H-passivated Si(100)-2×1 surface (one H per dimer atom) relative to amorphous SiO<sub>2</sub> with 4.1 OH groups per nm², initial uptake of MoCl5 after the inhibitor (dimethylamino)trimethylsilane (100 Pa; a full layer wherever it stays), 10 Pa precursor partial pressure
functional: transition-state theory on HSE06-D3(BJ)//r2SCAN+rVV10 (no better than guessing on published processes)
remark: r2SCAN+rVV10 missed its lab check on sticking probabilities; first steps on ideal surfaces, not a film's selectivity; one patch of a glass that a learned potential made; the slab has a lower form; this approach missed its lab check on selectivity
log10 of the uptake rate on hydrogen-terminated silicon relative to SiO<sub>2</sub> at 250 °C: 13.7